Computed values

At the PBEsol on HSE06 geometries level, the Sn_{Hf}–C_{O} complex in monoclinic HfO2 [No. 14] (charge +1, spin 1/2, on the O site with 3 Hf at a mean 2.08 Å, about C1 symmetry, nucleus: O with 1 C at 1.41 Å and 2 Hf at 2.13 to 2.22 Å, 1.41 Å from the atom with the most spin) (remark: this charge is never the stable one) shows an isotropic ¹⁷O hyperfine coupling a of -2.27 MHz, an axial ¹⁷O hyperfine coupling b (A∥ = a + 2b) of -13.3 MHz and a net spin on the atom (in its Voronoi cell) of 0.087 electrons. According to HSE06//r2SCAN+rVV10, 4H-SiC(000-1):H (one H per top C atom) following adsorption of 4.1 H per square nanometre (in-plane supercell area: 0.98 nm2) (remark: a rebuilt layer, which a real surface needn't reach; on the hexagonally stacked one of this polytype's two terraces; r2SCAN+rVV10 missed its lab check on level shifts) has a shift of the vacuum level from the unmodified surface (against the potential deep in the slab) of 0.45 eV. According to r2SCAN+rVV10, ruthenium (10-10) surface, bare before adsorption, with 2.2 × 10¹⁴ N atoms/cm² adsorbed (in-plane supercell area: 0.92 nm2) (remark: r2SCAN+rVV10's magnetism here may be an artefact) has a mean Bader charge before the modification (surface Ru bonded to 1 N of the added atoms) of -0.04 e, a mean Bader charge after the modification (surface Ru bonded to 1 N of the added atoms) of 0.27 e, a mean length of the intact back bonds to Ru before the modification (surface Ru bonded to 1 N of the added atoms) of 2.633 Å and a mean length of the intact back bonds to Ru after the modification (surface Ru bonded to 1 N of the added atoms) of 2.668 Å. According to DFT (r2SCAN), the C_{Si}–Au_{Si} complex in diamond cubic Si [No. 227] (most stable configuration of each charge state) (remark: the spin is unsure) has a lowest principal value of the elastic dipole (positive if it expands the crystal) (charge -1, Fermi level at the valence band top) of -16.8 eV, a middle principal value of the elastic dipole (positive if it expands the crystal) (charge -1, Fermi level at the valence band top) of -16.8 eV and a highest principal value of the elastic dipole (positive if it expands the crystal) (charge -1, Fermi level at the valence band top) of -5.4 eV. At the RPBE on r2SCAN+rVV10 geometries level, a wurtzite Al0.86B0.14N(0001) capacitor with N-terminated WN(0001) electrodes under short-circuit boundary conditions (WN of NiAs structure type constrained to the film's in-plane cell, ordered alloy 8 cationic layers thick with minority cations along zigzag chains, one domain, sharp interfaces) (remark: the same calculation in r2SCAN+rVV10 missed its lab check; the electrode is strained by up to 5.5%; an electrode reconstructed; includes any change in the interface's bonding) shows a change in the electron barrier on polarization switching (pointing away from the electrode minus toward it) of -0.45 eV. At the binary-encounter-Bethe (BEB) theory on G0W0 levels//ωB97X-D3(BJ) level, gaseous SnCl2(CO) (name: carbonyldichlorotin) (remark: this method missed its lab check) shows a peak total electron-impact ionization cross section of 14.1 Å². According to r2SCAN + harmonic transition-state theory, B interstitial migration in Ni2Si [No. 62] (along [010], the fastest diffusion direction) (remark: not checked against measurements; most of the impurity would be trapped at vacancies, so a measured diffusivity would be lower; reaching this path from the most stable site may cost more) has a log10 of the diffusivity in m²/s (100 °C) of -13.6, a log10 of the diffusivity in m²/s (400 °C) of -10.6, a log10 of the diffusivity in m²/s (800 °C) of -9.2, an activation energy of diffusion (Arrhenius slope at 400 °C) of 0.50 eV and a log10 of the diffusion prefactor D0 in m²/s (400 °C) of -6.8. According to RPBE, oxygen vacancy near the Si4O5N2/Si(001) interface (0.8 Å into the amorphous Si4O5N2 from interface 1, total charge 0, reaction: among the atoms of Si-Si + HF, a step that breaks F-H and forms Si-F and Si-H) (remark: one path at one site in one model; a more direct path may be much lower; an end point may not be fully relaxed; may include a change elsewhere in the stack; more than one step, with one saddle converged; not checked against measurements) has an energy of the transition state relative to the neutral site alone and HF in the gas of 1.08 eV. At the RPBE//rev-vdW-DF2 level, N2H4(ads) on I-precovered Mo(321) with an I areal density of 6.3 × 10^14 cm⁻² (periodic surface cell of 1.11 square nanometres) (remark: the same calculation in rev-vdW-DF2 missed its lab check on clean surfaces) shows an adsorption energy (negative if bound) of -0.46 eV and a change in adsorption energy from the clean surface (positive if weaker) of 0.67 eV. According to hybrid DFT (HSE06), the point defect Ti_{W} in tungstenite (WS2) [No. 194] (net magnetization 0 μB (q = 0), 1 μB (q = -1)) (remark: such values missed their lab check) has a relaxation energy (charge 0, from the geometry of charge -1) of 0.01 eV, a Huang Rhys factor (charge 0, from the geometry of charge -1) of 0.32, an effective phonon energy (charge 0, along the 0/-1 configuration coordinate) of 23 meV, a relaxation energy (charge -1, from the geometry of charge 0) of 0.01 eV, a Huang Rhys factor (charge -1, from the geometry of charge 0) of 0.33 and an effective phonon energy (charge -1, along the 0/-1 configuration coordinate) of 23 meV. At the PBEsol on r2SCAN geometries level, an extra Sb atom in amorphous AlN (charge +1, mean over cells) (remark: not checked against measurements; a learned potential made the glass; a lower path may be missing) shows a barrier to migrate 10 Å from its lowest site of 5.33 eV. According to hybrid DFT (HSE06), the point defect Co_{Ti} in anatase TiO2 [No. 141] (charge +2, spin 3/2, about C1 symmetry, nucleus: O with 1 Co at 1.78 Å and 2 Ti at 2.20 to 2.38 Å, 1.78 Å from the atom with the most spin) (remark: a lower, rearranged state exists) has a principal ¹⁷O hyperfine value (smallest in size) of 14.7 MHz, a principal ¹⁷O hyperfine value (middle in size) of 23.3 MHz, a principal ¹⁷O hyperfine value (largest in size) of -103 MHz and a core-polarization part of the isotropic ¹⁷O hyperfine coupling of 39.4 MHz. According to PBEsol at r2SCAN's lattice, Ga on As's site next to interstitial Li in zinc-blende GaAs [F-43m] (charge 0, Cs but nearly C3v symmetry, local vibrational mode: the 2nd highest of 4) has a harmonic wavenumber (64-site cell, one k-point) of 343 cm-1. According to HSE06 on r2SCAN+rVV10 geometries, a single quintuple layer of Ga2SeTe2 in the α-In2Se3 type with Se-Ga-Te-Ga-Te atomic sheets from the bottom (geometry optimized from a polar guess, CN 4 metal at the bottom and CN 6 metal at the top) (remark: not checked against measurements; rough, as the gap is nearly or fully closed; the polar form is unstable; another form is lower than the polar one) has a valence band maximum relative to the vacuum above (at 0.26 of the way from Γ to M) of -5.266 eV and a conduction band minimum relative to the vacuum above (at Γ) of -5.122 eV. According to optB88-vdW//rev-vdW-DF2, AlH3(N(CH3)3) adsorbed on Al/Ru-terminated RuAl(110) (remark: the same calculation in rev-vdW-DF2 missed its lab check on binding energies) has a harmonic free energy of adsorption at 10 Pa (200 °C) of -2.29 eV, a harmonic free energy of adsorption at 10 Pa (300 °C) of -2.03 eV and a harmonic free energy of adsorption at 10 Pa (400 °C) of -1.77 eV. At the r2SCAN+rVV10 level, one Cl2 molecule in SiO2 glass of ordinary density modelled by the bond-switching method (remark: not checked against measurements; the glass is a bond-switching model) shows a solution energy at the lowest site (from the free gas, negative if bound, median over 5 cells) of -0.50 eV and a solution energy at the lowest site with zero-point energy (from the free gas, negative if bound, median over 5 cells) of -0.47 eV.